DFT results

WC predicts that Hf1 Ti1 V10 (space group C2/m) (remark: doubtful: it includes the strain energy of another functional's geometry) has a mixing energy relative to TiV₅ and HfV₅ in the Cmmm structure of 3.868 meV per atom.